Q: What does DFT-PBE give for tetragonal strontium hafnate?
A: The magnetic moment is 0.00 Bohr magnetons per atom.

Task: estimate the DFT-r2SCAN result for orthorhombic TiNiBe4 (Cmmm).
Answer: magnetic moment 0.00 Bohr magnetons per atom

Task: estimate the DFT-r2SCAN result for rhombohedral LuZnGaO4 (R3m).
Answer: magnetic moment 0.00 Bohr magnetons per atom

Q: What does r2SCAN+rVV10 give for YWO3N (Cc)?
A: The magnetic moment is 0.00 Bohr magnetons per atom.

Task: estimate the DFT-PBE result for monoclinic Hf5Sn2S12 (C2/m).
Answer: magnetic moment 0.00 Bohr magnetons per atom

Q: What does DFT-r2SCAN give for ZrMoF6 (Fm-3m)?
A: The magnetic moment is 0.25 Bohr magnetons per atom.

Q: What does DFT-r2SCAN give for tetragonal Rb2AuBr (P4/mmm)?
A: The magnetic moment is 0.00 Bohr magnetons per atom.

Task: estimate the DFT-r2SCAN result for tetragonal Mn2Be2Al (I4/mmm).
Answer: magnetic moment 0.00 Bohr magnetons per atom

Task: estimate the DFT-r2SCAN result for monoclinic wolframite scandium niobate.
Answer: magnetic moment 0.00 Bohr magnetons per atom

Task: estimate the r2SCAN+U result for monoclinic Ni2Mn3F10 (C2/m).
Answer: magnetic moment 0.07 Bohr magnetons per atom

Task: estimate the DFT-r2SCAN result for orthorhombic Cs2Pd3S4 (Fmmm).
Answer: magnetic moment 0.00 Bohr magnetons per atom

Q: What does DFT-r2SCAN give for orthorhombic AgMgF5 (Imma)?
A: The magnetic moment is 0.00 Bohr magnetons per atom.